Simulation summary

rigid-ion Morse (force field) run on O6 Sn1 Sr2 Ti1 in #225 finished: cell volume per atom = 12.7 A^3/atom
PBE+D3(BJ) run on ordered W0.5Mo0.5S2 in #187, uniaxially strained by +2.4% along [0001] (remark: without LO-TO splitting) finished: highest Γ-point phonon frequency = 466 cm^-1
HSE06@PBE run on ordered GeS0.25Se0.75 in #6 finished: calculated smallest direct gap = 1.593 eV
rigid-ion Morse (force field) run on MgZnO2 in P3m1, +3.6% uniaxial strain along [0001], other dimensions held finished: elastic strain energy = 7.305 meV/atom, uniaxial normal stress (compression negative) = 5.525 GPa
GGA-PBEsol run on ordered Mg0.5Zn0.5GeO3 in #146 finished: cell parameter a = 4.976 angstrom, unit-cell edge length c = 13.84 angstrom, mass per unit volume = 5.554 g/cc, average nearest-neighbor distance = 1.909 angstrom, d_min(Ge–first shell) = 1.874 angstrom, maximum first-shell bond length around germanium = 1.965 angstrom
GGA-PBEsol run on Al1 Cu2 O4 Sc1 in #164, lattice fixed to that of ScCu2GaO4 (remark: without LO-TO splitting) finished: highest Γ-point phonon frequency = 727 cm^-1
r2SCAN meta-GGA run on Sc3Ga3AlN7 in Cm finished: hole conductivity effective mass (directional harmonic mean) = 0.475 m_0
GGA-PBEsol run on D022 vanadium trialuminide in #139 finished: cell parameter a = 3.740 angstrom, unit-cell edge length c = 8.249 angstrom, mass per unit volume = 3.797 g/cc, average nearest-neighbor distance = 2.644 angstrom; vs experiment: a = 3.78, c = 8.321 Å (D022)
LDA+SOC run on Br2 Ge3 I4 in #164 finished: calculated VBM–CBM gap = 0.99 eV
DFT-LDA run on O2 Sn1 Sr1 in #36 finished: calculated smallest direct gap = 1.099 eV
GGA-PBE run on As1 Cl1 F2 La2 in #99 finished: cell parameter a = 4.216 angstrom, unit-cell edge length c = 6.992 angstrom, mass per unit volume = 5.693 g/cc, average nearest-neighbor distance = 2.697 angstrom
PET-OMAD-S (machine-learned potential) run on KNbO3 in Pm-3m, +1.5% biaxial strain in the (001) plane finished: elastic strain energy = 7.471 meV/atom, direction-averaged in-plane stress σip (positive for tension) = 6.069 GPa